- Cs2Tb6N2Te7 [C2/m]: r2SCAN+rVV10 shear modulus 17.7 GPa, Young's modulus 45.7 GPa, Poisson ratio 0.29, density 6.40 g/cm³, hydrostatic bulk modulus 35.5 GPa, universal anisotropy index 0.63